Calculated properties

formula	symmetry	system	method	remark	formation energy from the elements [eV atom⁻¹]	experiment
Ag3CuIn8	C222	-	LAK	doubtful: it includes the strain energy of another functional's geometry	0.04	-
IrNiGeSi	Pmn2_1, No. 31	-	PBE	-	-0.49	-
Co3HgC	Pm-3m, No. 221	-	optB88-vdW	doubtful: it includes the strain energy of another functional's geometry	0.10	-
ReMoTe4	Pm	-	r2SCAN+rVV10+SOC	doubtful: it includes the strain energy of another functional's geometry	-0.09	-
Co3Ag3In2Bi2	Pmm2, No. 25	-	PBE	doubtful: it includes the strain energy of another functional's geometry	0.27	-
VWTi2O8	Pmmm, No. 47	-	PBEsol	-	-2.64	-
Hf3Al3C5	P6_3/mmc, No. 194	-	r2SCAN	-	-0.79	-
chalcopyrite CuGaSe2	I-42d	-	PBEsol+D3(BJ)	-	-0.33	formation enthalpy = -316.6 kJ/mol, or -0.8203 eV/atom
Hf2ZrGeO8	P2/m, No. 10	-	LDA	doubtful: it includes the strain energy of another functional's geometry	-3.32	-
monoclinic AlGaO3	C2/m	-	SevenNet-l3i5 (machine-learned potential)	-	-2.41	-
SiO2 (silicon dioxide)	I4_1/amd, No. 141	-	PBE	-	-2.50	SiO2 (phase not stated): formation enthalpy = -910.7 kJ/mol (298 K)
chalcopyrite MgSiN2	I-42d	-	LDA	-	-1.50	-
ordered Ta0.25Nb0.75C	R-3m, No. 166	-	MACE-MPA-0 (machine-learned potential)	-	-0.57	-
LiAlBr4 (lithium aluminum bromide)	-	2D sheet	r2SCAN+rVV10	doubtful: it includes the strain energy of another functional's geometry	-1.55	-
C15 ScAl2	-	-	PBEsol	-	-0.49	formation enthalpy = -141.6 kJ/mol (reaction calorimetry)
ordered Ge0.1Si0.9	R3m, No. 160	-	PBE	-	0.01	-
K2TaNbO6	Fm-3m, No. 225	-	PBE	doubtful: it includes the strain energy of another functional's geometry	-2.61	-
ZnGeO2	Cmc2_1, No. 36	-	MACE-MPA-0 (machine-learned potential)	-	-1.25	-
HfCoPtSi2	I-4m2, No. 119	-	TPSS	doubtful: it includes the strain energy of another functional's geometry	-0.77	-
Sr2AgInO4	P4/mmm, No. 123	-	PW91	-	-1.81	-
In2GaAlAs4	P-4m2, No. 115	-	PBEsol	-	-0.27	-
BaFe2P2Cl2	C2/m, No. 12	-	PBEsol	-	-0.65	-
SnGe3Se3Te	Pm, No. 6	-	rev-vdW-DF2	-	-0.25	-
BiRuO3	R3m, No. 160	-	SevenNet-0 (machine-learned potential)	doubtful: it relaxed to a cell whose proportions differ from the given one's by over 8%	-0.90	-